Simulation summary

MACE-MPA-0 (machine-learned potential) gives Hf1 S3 Se3 Zr2 (Cm, #8) (remark: doubtful: it includes the strain energy of another functional's geometry) an energy of mixing from HfSSe and ZrSSe in the Cm structure of -2.487 meV/atom.